Simulation summary

When neutral Zn on the Cd site (ZnCd) (site 1 of 5) in monoclinic magnesium cadmium zinc sulfide (Mg2Cd5ZnS8) in Cm (32-atom host supercell, chemical potentials taken from the elemental phases) is calculated with DFT (r2SCAN), the formation energy is -0.2 eV.

When orthorhombic Na2MnBr2Cl2 in Pmm2 is calculated with DFT (PBEsol), the formation energy is -1.4 eV/atom.

We ran DFT (r2SCAN) on a neutral Pd vacancy (site 1 of 4) in HfZr2Pd4As4 in P1 (33-atom cell) and found that its mean outward shift of the defect site's first shell of neighbours is -0.048 Å and its largest shift of a host atom is 0.205 Å.

When SrLaScSnO6 in R3 is calculated with hybrid DFT (HSE06), the volume is 13 Å³/atom.

When the (101) facet of tetragonal FeCo5 intermetallic in P4/mmm (14.3 Å thick film) is calculated with hybrid DFT (HSE06) (remark: doubtful: the run may have ended in a false, metastable or unconverged electronic or spin state), the density of states within about 0.2 eV of the Fermi level is 0.295 states/eV per atom and the spin polarisation near the Fermi level is -26.59 %.

We ran PET-MAD-S 1.6 (machine-learned potential) on a neutral C monovacancy (VC) (next to 4 Hf and 2 Zr) in cubic ordered Hf0.75Zr0.25C in Pm-3m (32-atom host supercell, chemical potentials taken from the elemental phases) and found that its formation energy is 1.3 eV.

We ran hybrid DFT (HSE06) on Bi substituting for Ir in IrAl3 in P63/mmc (25% Bi) and found that its density of states within about 0.4 eV of the Fermi level is 0.203 states/eV per atom.

When a slab model of the (101) surface of Co3Ni2Al5 intermetallic (~11 Å thick ({510} of the parent cubic lattice), outermost Al replaced by In) is calculated with DFT (r2SCAN) (remark: doubtful), the work function is 4.3 eV.

When Ir4Rh5Ni in P4/mmm is calculated with PBEsol+DMFT, the calculated band gap is 0.0 eV.

We ran PBEsol+SOC on a substitutional Nd impurity at the La site (NdLa) in rhombohedral LaGaO3 (12.5% Nd substitution) and found that its net spin moment of the cell is 2.946 μB, its largest spin moment on one atom is 2.791 μB and its largest orbital moment on one atom, in size is 3.098 μB.

When a substitutional Bi impurity at the Ge site (BiGe) in wurtz-stannite Li2CdGeO4 (on 1 of 4 sublattice sites) is calculated with DFT (PBEsol), the net spin moment of the cell is 0.925 μB and the largest spin moment on one atom is 0.166 μB.

When Pd substituting for Pt in LiLaPtSn in F-43m (1 in 8) is calculated with DFT (r2SCAN), the lattice constant a is 6.948 Å, the mean distance from the doped site to its 8 nearest neighbours is 3.008 Å and the change in volume per atom is 0.074 %.

We ran MS2 on wolframite-type ScTaO4 (remark: doubtful: it includes the strain energy of another functional's geometry) and found that its formation energy is -3.4 eV/atom.

When the (10-10) facet of hexagonal ScAuIn intermetallic in P6_3/mmc (12.4 Å thick film) is calculated with DFT (PBEsol), the work function is 3.1 eV.

When a neutral Zn monovacancy (VZn) (site 3 of 5) in monoclinic CdZn5S4Se2 in Pm (24-atom host supercell, chemical potentials taken from the elemental phases) is calculated with hybrid DFT (HSE06) (remark: doubtful: it includes the strain energy of another functional's geometry), the formation energy is 5.1 eV.

We ran DFT (PBEsol) on the (11-20) facet of rhombohedral Ir3Pt intermetallic in R-3m (5.5 Å thick film) and found that its work function is 5.2 eV.